Computed values

hybrid DFT (HSE06) gives monoclinic LiSeAsS (#6) a lowest q = 0 optical phonon frequency ν_opt (minus sign if imaginary) of 104.4 1/cm.

DFT (LDA) gives orthorhombic ZrCuPdAu (#47) an enthalpy of formation of -0.29 eV atom⁻¹.

WC gives L12 TaRh3 (#221) ([001] axis strained by +2.4%, remaining dimensions unchanged) a density of states N(E) averaged over approximately EF ± 0.2 eV of 0.560 states/eV per atom and an average electron speed at the Fermi level of 5.083 10⁵ m/s.

DFT (PBEsol) predicts that LaYC4 (Cmmm) has a compression modulus of 111 GPa.

DFT (LDA) gives monoclinic ordered In0.5Al0.5S (#15) an enthalpy of formation of -0.92 eV atom⁻¹.

DFT (PBEsol) gives orthorhombic RuNiAl2 (#65) a Debye temperature (elastic) of 575.0 K.

DFT (PBEsol) predicts that monoclinic Sr4P2ClBr (#10) has a compression modulus of 33 GPa.

DFT (r2SCAN) predicts that trigonal Hg3S2Te (#156) (remark: without LO-TO splitting) has a highest Γ-point phonon frequency of 269 1/cm.

SevenNet-0+D3(BJ) (machine-learned potential) gives monoclinic Cu2Al2SeSTe2 (#5) (uniaxially strained by +3% along [010]) an E_strained − E_unstrained of 2.395 meV/atom and a uniaxial stress (tension positive) of 1.176 GPa.

DFT (PBEsol) predicts that trigonal Hf2TiGeC4 (#156) has an elastic stiffness coefficient c33 of 211.6 GPa, an elastic stiffness coefficient c44 of 41.83 GPa, a VRH Poisson's ratio of 0.362, an aggregate compressional wave velocity VP of 5.375 km s⁻¹, a polycrystalline shear wave velocity of 2.503 km s⁻¹ and a Debye temperature (elastic) of 347.8 K.

HISS predicts that hexagonal ZrGa2 (#191) has a density of states N(E) averaged over approximately EF ± 0.2 eV of 0.145 states/eV per atom.

DFT (r2SCAN) gives orthorhombic Ti2Ir3RhSn2 (#21) a calculated VBM–CBM gap of 0.00 eV.

DFT (PBEsol) gives tetragonal Rh5Cu (#123) a lowest q = 0 optical phonon frequency ν_opt (minus sign if imaginary) of 93.97 1/cm.

hybrid DFT (HSE06) gives cubic PtFe2 (#225) a density of states N(E) averaged over approximately EF ± 0.2 eV of 0.348 states/eV per atom, an electron spin polarization in an energy window around EF of -35.40 % and a largest on-site spin moment of 3.711 μB.

WC gives cubic Fr2MoAgBr6 (#225) a net magnetic moment μ of 0.30 μB/atom.

hybrid DFT (HSE06) gives NiPtCuAl (Pmmm) an enthalpy of formation of -0.63 eV atom⁻¹.

HSE12+SOC predicts that trigonal ScZrSnN (#164) (fixed ScTiSnN cell) has a calculated VBM–CBM gap of 0.00 eV.

hybrid DFT (HSE06) gives K2TeSe3 (Cc) a calculated min. direct gap of 2.680 eV.

hybrid DFT (HSE06) gives monoclinic CrW2 (#12) (fixed VW2 cell) (remark: without LO-TO splitting) a highest Γ-point phonon frequency of 301 1/cm.

MACE-MPA-0 (machine-learned potential) predicts that rhombohedral ordered Si0.25Ge0.75 (#160) has a mean atomic volume of 22.5 Å^3/atom.

LAK predicts that ScTaP2 (R-3m) has an enthalpy of formation of -1.07 eV atom⁻¹.

PET-OMAD-S (machine-learned potential) gives cubic CoN (cobalt mononitride) (#216) (uniaxially strained by -4.5% along [110]) (remark: without LO-TO splitting) a highest Γ-point phonon frequency of 646 1/cm.

PBEsol+U+SOC gives β-cobalt pyroarsenate (#12) (at 10 gigapascals) a largest on-site spin moment of 2.734 μB and a maximum absolute m_orb over all atomic sites of 0.159 μB.

DFT (PBEsol) gives rhombohedral Hg7S6Se (#160) an elastic stiffness coefficient c44 of 13.29 GPa, a VRH Poisson's ratio of 0.379, an aggregate compressional wave velocity VP of 3.212 km s⁻¹, a polycrystalline shear wave velocity of 1.416 km s⁻¹ and a Debye temperature (elastic) of 161.0 K.